{"formula": "clean Ru(0001) slab relative to AlN(0001) with NH3 on one quarter of the topmost Al atoms and NH2 on all the others", "case": "initial uptake of bis(ethylcyclopentadienyl)ruthenium after the inhibitor butanal (100 Pa; a full layer wherever it stays), precursor partial pressure 10 Pa", "xc": "transition-state theory on rev-vdW-DF2//r2SCAN+rVV10 (no better than guessing on published processes)", "remark": "this method missed its lab check on sticking probabilities; first steps on ideal surfaces, not a film's selectivity; this approach missed its lab check on selectivity; uptake on AlN is rough; uptake on Ru(0001) is rough", "log10 of the uptake rate ratio of Ru(0001) to AlN at 150 °C": 22.8, "log10 of the uptake rate ratio of Ru(0001) to AlN at 250 °C": 18.2, "log10 of the uptake rate ratio of Ru(0001) to AlN at 350 °C": 15.1}